Computed values

At the DFT (r2SCAN) level, CsNaZn2P2 [P-3m1] shows an elastic stiffness constant C11 of 125 GPa, an elastic stiffness constant C12 of 33.8 GPa, an elastic stiffness constant C13 of 12.5 GPa, an elastic stiffness constant C33 of 51.3 GPa, an elastic stiffness constant C44 of 18.1 GPa and an elastic stiffness constant C14 of 5.7 GPa.
According to DFT (r2SCAN), In3YS6 [P21/m, no. 11] has an elastic stiffness constant C11 of 125 GPa, an elastic stiffness constant C12 of 56.6 GPa, an elastic stiffness constant C13 of 51.8 GPa, an elastic stiffness constant C22 of 136 GPa, an elastic stiffness constant C23 of 37.1 GPa and an elastic stiffness constant C33 of 98.8 GPa.
At the DFT (r2SCAN) level, Zn3Pt2PdZr3 [P-62m, no. 189] shows an elastic stiffness constant C11 of 219 GPa, an elastic stiffness constant C12 of 122 GPa, an elastic stiffness constant C13 of 134 GPa, an elastic stiffness constant C33 of 165 GPa and an elastic stiffness constant C44 of 68.6 GPa.
At the DFT (r2SCAN) level, Al4Sr5 [C2/m, no. 12] shows an elastic stiffness constant C46 of 3.2 GPa.
At the DFT (r2SCAN) level, Ti4RuPd [P4/mmm] shows an elastic stiffness constant C11 of 292 GPa, an elastic stiffness constant C12 of 97.7 GPa, an elastic stiffness constant C13 of 119 GPa, an elastic stiffness constant C33 of 221 GPa, an elastic stiffness constant C44 of 87.8 GPa and an elastic stiffness constant C66 of 75.6 GPa.
According to DFT (r2SCAN), Rh2Ge3 [C2/m] has an elastic stiffness constant C11 of 265 GPa, an elastic stiffness constant C12 of 120 GPa, an elastic stiffness constant C13 of 95.0 GPa, an elastic stiffness constant C22 of 142 GPa, an elastic stiffness constant C23 of 116 GPa and an elastic stiffness constant C33 of 249 GPa.
According to DFT (r2SCAN), Ti6PdAl [C2/m] has an elastic stiffness constant C11 of 186 GPa, an elastic stiffness constant C12 of 84.7 GPa, an elastic stiffness constant C13 of 69.1 GPa, an elastic stiffness constant C22 of 176 GPa, an elastic stiffness constant C23 of 86.2 GPa and an elastic stiffness constant C33 of 191 GPa.
At the DFT (r2SCAN) level, ZnAu2O4 [I41/amd] shows an elastic stiffness constant C11 of 246 GPa, an elastic stiffness constant C12 of 112 GPa, an elastic stiffness constant C13 of 60.4 GPa, an elastic stiffness constant C33 of 59.2 GPa, an elastic stiffness constant C44 of 16.2 GPa and an elastic stiffness constant C66 of 33.5 GPa.
According to r2SCAN+rVV10, PbCs4O3 [P21, no. 4] has an elastic stiffness constant C11 of 38.9 GPa, an elastic stiffness constant C12 of 10.8 GPa, an elastic stiffness constant C13 of 19.2 GPa, an elastic stiffness constant C22 of 37.4 GPa, an elastic stiffness constant C23 of 14.1 GPa and an elastic stiffness constant C33 of 31.0 GPa.
According to DFT (r2SCAN), CrTaP4 [Cm, no. 8] has an elastic stiffness constant C44 of 122 GPa, an elastic stiffness constant C55 of 113 GPa, an elastic stiffness constant C66 of 98.1 GPa, an elastic stiffness constant C15 of -0.4 GPa, an elastic stiffness constant C25 of 5.2 GPa and an elastic stiffness constant C35 of -0.5 GPa.
According to DFT (r2SCAN), AlZn2AuY4 [R-3m, no. 166] has an elastic stiffness constant C11 of 129 GPa, an elastic stiffness constant C12 of 47.7 GPa, an elastic stiffness constant C13 of 39.5 GPa, an elastic stiffness constant C33 of 140 GPa, an elastic stiffness constant C44 of 34.0 GPa and an elastic stiffness constant C14 of -13.1 GPa.
At the DFT (r2SCAN) level, MgLa2C [P63/mmc, no. 194] shows an elastic stiffness constant C11 of 63.1 GPa, an elastic stiffness constant C12 of 33.8 GPa, an elastic stiffness constant C13 of 16.1 GPa, an elastic stiffness constant C33 of 65.7 GPa and an elastic stiffness constant C44 of 6.4 GPa.
According to DFT (r2SCAN), AlNiLa [C2/m, no. 12] has an elastic stiffness constant C46 of 6.1 GPa.
According to DFT (r2SCAN), Pt3HfSc2Ge3 [Amm2, no. 38] has an elastic stiffness constant C11 of 227 GPa, an elastic stiffness constant C12 of 134 GPa, an elastic stiffness constant C13 of 131 GPa, an elastic stiffness constant C22 of 240 GPa, an elastic stiffness constant C23 of 111 GPa and an elastic stiffness constant C33 of 256 GPa.
At the DFT (r2SCAN) level, ScNi2B4 [Immm] shows an elastic stiffness constant C44 of 148 GPa, an elastic stiffness constant C55 of 128 GPa and an elastic stiffness constant C66 of 126 GPa.
According to DFT (r2SCAN), Tl2SrTa2O7 [I4/mmm] (remark: elastically unstable) has an elastic stiffness constant C11 of 289 GPa, an elastic stiffness constant C12 of 50.8 GPa, an elastic stiffness constant C13 of 41.3 GPa, an elastic stiffness constant C33 of 63.0 GPa, an elastic stiffness constant C44 of -12.3 GPa and an elastic stiffness constant C66 of 72.2 GPa.
According to r2SCAN+rVV10, C24H30Dy2O18P6 [P-1, no. 2] has an elastic stiffness constant C24 of -1.3 GPa, an elastic stiffness constant C25 of 2.8 GPa, an elastic stiffness constant C26 of 3.5 GPa, an elastic stiffness constant C34 of -12.7 GPa, an elastic stiffness constant C35 of -6.8 GPa and an elastic stiffness constant C36 of -0.8 GPa.
At the r2SCAN+U level, KCrS2O8 [P-3, no. 147] shows an elastic stiffness constant C11 of 97.2 GPa, an elastic stiffness constant C12 of 6.5 GPa, an elastic stiffness constant C13 of 16.6 GPa, an elastic stiffness constant C33 of 31.2 GPa, an elastic stiffness constant C44 of 25.0 GPa and an elastic stiffness constant C14 of 3.6 GPa.
At the r2SCAN+U+rVV10 level, V6O5F19 [Cm, no. 8] shows an elastic stiffness constant C44 of 28.5 GPa, an elastic stiffness constant C55 of 33.1 GPa, an elastic stiffness constant C66 of 27.4 GPa, an elastic stiffness constant C15 of 14.2 GPa, an elastic stiffness constant C25 of -0.1 GPa and an elastic stiffness constant C35 of 16.3 GPa.
According to DFT (r2SCAN), ordered Ta0.5Nb0.5 [P21/m, no. 11] has an elastic stiffness constant C46 of 7.4 GPa.
According to r2SCAN+U, Ag3NiP2O8 [C2/m, no. 12] (remark: elastically unstable) has an elastic stiffness constant C11 of 209 GPa, an elastic stiffness constant C12 of 78.0 GPa, an elastic stiffness constant C13 of 112 GPa, an elastic stiffness constant C22 of 159 GPa, an elastic stiffness constant C23 of 69.2 GPa and an elastic stiffness constant C33 of 192 GPa.
At the r2SCAN+U level, KWO8P2 [P21/c, no. 14] shows an elastic stiffness constant C46 of 0.4 GPa.
According to DFT (r2SCAN), Ga3AuCa [I4mm, no. 107] has an elastic stiffness constant C11 of 111 GPa, an elastic stiffness constant C12 of 32.6 GPa, an elastic stiffness constant C13 of 68.3 GPa, an elastic stiffness constant C33 of 123 GPa, an elastic stiffness constant C44 of 28.7 GPa and an elastic stiffness constant C66 of 33.5 GPa.
According to DFT (r2SCAN), Y2MnB10 [Pbam] has an elastic stiffness constant C11 of 324 GPa, an elastic stiffness constant C12 of 145 GPa, an elastic stiffness constant C13 of 73.9 GPa, an elastic stiffness constant C22 of 332 GPa, an elastic stiffness constant C23 of 73.3 GPa and an elastic stiffness constant C33 of 424 GPa.